a nonpolar o-phase (Pbcn) HfO2 (010) film with 6 layers of metal ions and vacuum on both sides (bare slab, Miller indices for a 4.9 × 5.7 × 5.2 Å cell) was studied in r²SCAN+rVV10 (remark: not checked against measurements; the k-mesh can miss a band edge), where its ionisation energy (mean of both faces) equals 7.31 eV, its Eea averaged over the two sides equals 2.65 eV and its theoretical bandgap (counting any surface states) equals 4.66 eV. a free-standing (001) film of 6 cation layers cut from polar orthorhombic (Pca21) HfO2 (polar axis c, 1×2 cell, with 2 × (OH⁻ added on the positive face and H⁺ added on the negative face), doped with 1 Al for Hf and 1 interstitial H per 52 Å² cell, dopants in the middle layers) was studied in one-shot HSE06 on r²SCAN+rVV10 orbitals and geometries (remark: not checked against measurements; sensitive to the arrangement of H; the k-mesh can miss a band edge), where its ionization energy at the positive polar face equals 7.73 eV, its ionization energy (IE) at the face with negative polarization charge equals 6.57 eV, its depth of the conduction band minimum below the vacuum level of the positive polar face equals 2.48 eV, its P− surface electron affinity equals 1.32 eV and its theoretical bandgap (counting any surface states) equals 5.25 eV. free-standing rs-MgO(210) (bulk space group Fm-3m, thickness of 16 cation layers) (2 by 1 cell, each surface having taken up 4 H2O for every 39 Å²) was studied in one-shot HSE06 on r²SCAN+rVV10 orbitals and geometries (remark: not checked against measurements; sensitive to the arrangement of H; the k-mesh can miss a band edge), where its ionisation energy (mean of both faces) equals 4.93 eV, its Eea averaged over the two sides equals 0.71 eV and its theoretical bandgap (counting any surface states) equals 4.22 eV. a free-standing (111) film of 3 cation layers cut from monoclinic (P21/c) Hf0.5Zr0.5O2 (Hf and Zr in alternate planes, bare) was studied in one-shot HSE06 on r²SCAN+rVV10 orbitals and geometries (remark: not checked against measurements; the k-mesh can miss a band edge), where its ionisation energy (mean of both faces) equals 7.83 eV, its Eea averaged over the two sides equals 2.31 eV and its theoretical bandgap (counting any surface states) equals 5.51 eV. an m-ZrO2 (110) slab in vacuum (P21/c, 8 cation layers) (relaxed in-plane lattice parameters, as-cut surface areas, clean surfaces) was studied in r²SCAN+rVV10 (remark: not checked against measurements; the k-mesh can miss a band edge), where its ionisation energy (mean of both faces) equals 6.20 eV, its Eea averaged over the two sides equals 1.94 eV and its theoretical bandgap (counting any surface states) equals 4.25 eV. a substrate-free cubic CeO2 film (Fm-3m fluorite phase, (110) orientation, 8 cation layers) (with 1 adsorbed NH3 per face in a 42 Å² surface unit cell) was studied in r²SCAN+rVV10 (remark: not checked against measurements; sensitive to the arrangement of H; the k-mesh can miss a band edge), where its ionisation energy (mean of both faces) equals 4.55 eV, its Eea averaged over the two sides equals 2.70 eV and its theoretical bandgap (counting any surface states) equals 1.85 eV. Within r²SCAN+rVV10, a substrate-free ultrathin film of anatase-type TiO2 (parent space group I41/amd, (101) orientation, 4 cation layers) (2 by 1 cell, each surface having taken up 2 H2O for every 39 Å²) (remark: the same calculation in HSE06 missed its lab check; sensitive to the arrangement of H; the k-mesh can miss a band edge) is found to have an ionization energy from the bulk VBM averaged over both surfaces of 6.64 eV. a wurtzite GaN (10-10) slab model (space group P63mc, 6 cation layers, no substrate) (2 by 1 cell, each surface having taken up 1 H2O for every 33 Å²) was studied in one-shot HSE06 on r²SCAN+rVV10 orbitals and geometries (remark: this method missed its lab check; sensitive to the arrangement of H; the k-mesh can miss a band edge), where its ionization energy from the bulk VBM averaged over both surfaces equals 5.07 eV. a freestanding HfO2 membrane with (001) faces and 6 cation layers, derived from the polar oIII polymorph (Pca2_1) (polar axis along c, 1×2 supercell (52 Å²) with 2 OH⁻ adsorbed on the positive surface and 2 H⁺ on the negative, 1 Si substituting for Hf in the positive surface's outermost cation layer) was studied in one-shot HSE06 on r²SCAN+rVV10 orbitals and geometries (remark: not checked against measurements; sensitive to the arrangement of H; the k-mesh can miss a band edge), where its ionization energy at the positive polar face equals 7.44 eV, its ionization energy (IE) at the face with negative polarization charge equals 6.60 eV, its depth of the conduction band minimum below the vacuum level of the positive polar face equals 2.16 eV, its P− surface electron affinity equals 1.32 eV and its theoretical bandgap (counting any surface states) equals 5.28 eV. a free-standing α-Al2O3(0001) slab (corundum, R-3c) with 7 cation layers (indexing cell: 4.8 × 4.8 × 13.0 Å, supercell: 2×2, surfaces: bare) was studied in r²SCAN+rVV10 (remark: the same calculation in HSE06 missed its lab check; the k-mesh can miss a band edge), where its ionization energy from the bulk VBM averaged over both surfaces equals 6.76 eV.